Calculated properties

vdW-DF3-opt1 predicts that Ca3Hg2As2P2 (space group Cm) (remark: doubtful: it includes the strain energy of another functional's geometry) has an enthalpy of formation of -0.7 eV atom⁻¹.
PET-MAD-S 1.6 (machine-learned potential) gives Pb₄MgSe₄S (space group I4, No. 79) an enthalpy of formation of -0.8 eV atom⁻¹.
DFT-r2SCAN gives MgLa₂SnO₆ (space group R3̄, No. 148) an enthalpy of formation of -3.1 eV atom⁻¹.
r2SCAN+D3(BJ) gives CdHgZn6Te8 (space group Cm) (remark: doubtful: it includes the strain energy of another functional's geometry) an enthalpy of formation of -0.5 eV atom⁻¹.